Experiment gives BeS (cubic, F-43m) a density of 2.36 g/cm³ (298 K). Within DFT (r2SCAN), beryllium sulfide (BeS) (P4<sub>2</sub>/mnm, #136) is found to have a lattice parameter a of 5.912 Å, a lattice parameter c of 3.463 Å, a density of 2.254 g/cm3, an average nearest-neighbour interatomic distance of 2.088 Å, a smallest first-neighbour distance of beryllium of 2.088 Å and a d<sub>max</sub> from Be to its first coordination shell of 2.135 Å.